First-principles data

LDA predicts that a (110) slab of NbRu2Al in P4/mmm (8.8 Å thin film) has a density of states N(E) averaged over approximately EF ± 0.2 eV of 0.589 states/eV per atom. PBEsol predicts that substitutional zinc on the lithium site in ilmenite LiNbO3 (site fraction 1/8) has a substitutional energy of 3.01 eV. PBEsol predicts that the (110) surface of rock-salt TaC in Fm-3m (11.1 Å film) (remark: doubtful: it includes the strain energy of another functional's geometry) has a surface energy σ of 3.63 J/m². Experimentally, TaC (phase not stated) has a mean surface energy of 1.29 J/m² (1373 K). PBEsol gives a neutral Al vacancy (site 1 of 5) in InAl5P6 in P3m1 (48-atom cell, from the pure elements) (remark: doubtful) a formation enthalpy of 4.59 eV. PBE+D3(BJ) predicts that VMoS2Se2 in P3m1 has a length of lattice vector a of 3.214 Å and a c lattice constant of 12.13 Å. PBEsol gives Li2TaNbO6 in R3 a highest Gamma-point phonon wavenumber of the calculated cell of 776.1 cm⁻¹ and a ΔE_mix vs. R-3 LiNbO3 and R-3 LiTaO3 of 0.969 meV atom⁻¹. PBE predicts that a neutral oxygen vacancy (next to 1 Nb) in Ba2FeNbO6 in Amm2 (30-atom simulation cell) (remark: not the ground state) has a density of states N(E) averaged over approximately EF ± 0.4 eV of 0.218 states/eV per atom, a spin polarization near EF of -65.99 %, a total magnetization of the cell of 11.21 μ_B and a largest single-site spin moment (m_max) of 3.348 μ_B. rVV10 predicts that a neutral chromium vacancy (site 1 of 2) in GeCr2SiTe6 in R3 (30-atom simulation cell) (remark: doubtful: the moment doesn't fit the electron count, so bands are partly filled on this k-mesh) has a total magnetization of the cell of 13 μ_B and a largest single-site spin moment (m_max) of 3.001 μ_B.